Calculated properties

Compound	Symmetry	Case	Theory	Remark	Energy measured from that of the Cm ordering with an unlike-pair fraction of 39% [meV/atom]
GaAl2As3	Cm	Cm order with 44% unlike pairs	LDA	doubtful: it includes the strain energy of another functional's geometry	0.337
Al1 Ga2 P3	#44	-	LDA	-	1.071
Cd3 Se1 Te2	#8	Cm ordering, 44% unlike pairs	PET-OMAD-S (machine-learned potential)	-	2.847
Al2 Ga1 N3	#8	Cm ordering, 50% unlike pairs	PET-OMAD-S (machine-learned potential)	-	-1.630
ordered In0.5Ga0.5Sb	#8	-	PET-OMat-S (machine-learned potential)	-	7.031
ordered InSe0.5S0.5	#8	Cm ordering, 67% unlike pairs	PET-OMat-S (machine-learned potential)	doubtful: it includes the strain energy of another functional's geometry	-1.669